{"formula": "melonite (nickel ditelluride)", "case": "orbitals: Ni Te", "xc": "r2SCAN+rVV10", "Ni-s character of the states at the Fermi energy in an isolated layer [%]": 1, "relative Ni d orbital weight at the Fermi energy of a free-standing single layer [%]": 30, "Te-s character of the states at the Fermi energy in an isolated layer [%]": 1, "relative Te p orbital weight at the Fermi energy of a free-standing single layer [%]": 65}